DFT results

Calculations on (0001) cleavage through a layer of interstitial N in hexagonal Ru [P63/mmc] (N areal density 3.95 nm⁻², i.e. 1 per 4 in-plane primitive cells, uncharged cell, interlayer spacing 2.13 Å at the cut) with r²SCAN (remark: not checked against measurements) yield an E_seg per N atom (bulk → relaxed cleavage surface, negative values weaken cohesion) of -2.97 eV, a relative change in relaxed work of separation with respect to the pure crystal of -32.7 % and an ideal work of separation to form two relaxed surfaces of 3.86 J m-2. Calculations on the reaction Zn* + F* + C2H6(g) → Zn(C2H5)* + HF(g) at a top Zn atom (originally bonded to 5 F) on (110) facet of ZnF2 (lateral cell area of 1.65 nm²) with r2SCAN+rVV10 (remark: not checked against measurements; a state may be metastable) yield a ligand-uptake reaction energy of 2.14 eV. Calculations on an O atom (bonded to 1 In and 2 Ga; 3.90 Å from the defect) at interstitial H (charge +1; as a hydroxyl; nearest metals Ga at 2.4 Å, In at 2.6 Å, In at 2.6 Å, In at 2.9 Å and In at 3.2 Å) in amorphous In-Ga oxide (In:Ga = 1:1) with HSE06 on r2SCAN geometries (remark: such values missed their lab check; a learned potential made the glass) yield a ¹⁷O NMR quadrupolar coupling parameter C_Q of -4.37 MHz. With LAK, we obtain for orthorhombic InPtSr [Pnma] (crystal structure from r2SCAN, cell edges b, a, c in order of increasing length) an average Fermi velocity of 6.01 ×10⁵ m/s. Calculations on gaseous NbFCl3⁺ (singlet, cation of: trichlorofluoroniobium) with ωB97X-D3(BJ) yield a zero-point energy of 0.191 eV, a smallest harmonic wavenumber of 130 1/cm and a highest harmonic vibrational frequency of 799 1/cm. With PBEsol on HSE06 geometries, we obtain for C on Si's site in β-Si3N4 [P63/m] (charge +1, spin 1/2, about Cs symmetry, nucleus: Si with 4 N at 1.73 Å, 1.73 Å from the atom with the most spin) a net unpaired spin inside the atomic Voronoi polyhedron of 0.008 electrons. Calculations on gaseous SF3Cl⁻ (doublet, anion of: chlorotrifluorosulfur) with ωB97X-D3(BJ) yield a zero-point energy of 0.206 eV, a smallest harmonic wavenumber of 90 1/cm and a highest harmonic vibrational frequency of 681 1/cm. Calculations on polar orthorhombic (Pca21) Hf0.5Zr0.5O2 with Ti on 6.25% of the cation sites (clamped to the polar phase's (111) plane at -3% biaxial strain, in its own lowest orientation, one quasi-random Hf15Zr15Ti2O64 cell) with HSE06 on r2SCAN+rVV10 geometries (remark: not checked against measurements) yield a computed E_g (counting any defect levels) of 4.8 eV. Calculations on R3m InGaZnO4 with 25% of the Zn atoms replaced by Sb (3.1×10²¹ cm⁻³) (Ga and Zn ordered into separate layers, periodic C_1h impurity centers in the neutral charge state, lattice vectors from r2SCAN before doping, SOC off) with HSE06 on r2SCAN geometries (remark: not checked against measurements) yield an Ω_cell × rms electron–dopant matrix element M_kk′ for k and k′ 1.12 Å⁻¹ apart at 2.69 eV from the band edge of 140 eV Å³. Calculations on a nitrogen dopant on an oxygen site paired with an indium monovacancy in monoclinic ZnGaInO4 [P2/m] (Ga and Zn ordered in rows, charge +4, C1 symmetry, local vibrational mode: the 4th highest of 5) with r²SCAN (remark: its lab check passed, but had no case like this; the structure may be metastable in r2SCAN) yield a harmonic ¹⁴N → ¹⁵N isotope shift for the defect N atom of -19.7 1/cm. Calculations on an O atom (bonded to 1 Ga and 3 Zn at 1.89 to 2.08 Å) in a-GaZnO (Ga:Zn = 1:1) (defect-free quenched configuration #1) with HSE06 on r2SCAN geometries (remark: such values missed their lab check; a learned potential made the glass; the sign means little, as η is near 1) yield a ¹⁷O NMR quadrupolar coupling parameter C_Q of 3.21 MHz. Calculations on Mo(CO)6 on free-standing graphene (intact molecule, surface coverage 0.77 nm^-2) with rev-vdW-DF2//r2SCAN+rVV10 (remark: not checked against measurements) yield an adsorption energy (negative if bound) of -0.36 eV. Calculations on an N atom (bonded to 3 C, and to Al of the surface) of intact adsorbed NMe3 on bare NiAl(110) surface (1.08 nm⁻² coverage) with RPBE ΔSCF on r2SCAN+rVV10 geometries (remark: its lab check passed, but had no case like this; the hole is probably overscreened in this small cell) yield a N 1s core-electron binding energy (CEBE) from E_F on a scale anchored to one measured line of 400.48 eV. Calculations on copper hopping between interstitial positions in cubic Nb [Im-3m] with RPBE on r2SCAN geometries (remark: the same calculation in r2SCAN missed its lab check) yield a maximum saddle-point energy along the path, referenced to the guest atom on a substitutional site of 2.53 eV. Calculations on the gas-phase reaction Fe(guan)3 → Fe(guan)2 + guan (guan: N,N'-diisopropyl-2-dimethylamidoguanidinato) with PBE0-D3(BJ) (remark: a ground state's spin is unsure) yield a d(Fe-N) to the leaving ligand in the reactant of 2.121 angstrom, a Σ(Wiberg-Mayer bond orders) to the leaving ligand of 0.66, a sum of Bader atomic charges over the leaving ligand in the reactant of -0.60 e and a vertical electronic dissociation energy (unrelaxed fragments) of 320 kJ/mol. With LAK ΔSCF on r2SCAN geometries, we obtain for an O atom (of a hydroxyl; neighbours Zn at 1.98 Å (which has 4 O), In at 2.17 Å (4 O), In at 2.21 Å (6 O); H at 1.012 Å; 1.01 Å from the defect) at interstitial H (charge -1; as a hydroxyl; nearest metals Zn at 2.4 Å, Ga at 2.5 Å, In at 2.7 Å, In at 2.7 Å and In at 2.7 Å) in amorphous In-Ga-Zn-O (In:Ga:Zn = 2:1:3) (remark: a learned potential made the glass; metals trap two of the electrons, and in HSE06 such forms are almost never as stable as charge +1; includes a lasting rearrangement of the glass; without the cell's charged background, about 0.2 eV higher per unit of positive charge) a core-electron binding energy shift ΔCEBE of O 1s from the O mean in the defect-free film of 0.89 eV.